First-principles data

compound, space group, theory, remark, ΔE_mix vs. Pm-3m TiCo and Pm-3m FeCo [meV/atom]
TiFeCo2, "Fm-3m, #225", DFT (r2SCAN), doubtful: it includes the strain energy of another functional's geometry, 9.882